a polar Pca2_1 ZrO₂(111) slab between the (0001) faces of two rhenium electrodes shorted together (6 cation planes thick, hcp Re strained to fit the film, abrupt single-domain model, polarization counted from cubic fluorite, at the interface that the polarization points toward) was studied in r2SCAN+rVV10 (remark: not checked against measurements), where its areal density of O(film)–Re(electrode) contacts equals 15.3 per nm², its minimum distance between O in the film and Re in the electrode equals 2.20 Å, its avg. contact length, film O to electrode Re equals 2.28 Å, its areal density of Zr(film)–Re(electrode) contacts equals 37.2 per nm², its minimum distance between Zr in the film and Re in the electrode equals 2.81 Å and its avg. contact length, film Zr to electrode Re equals 3.38 Å.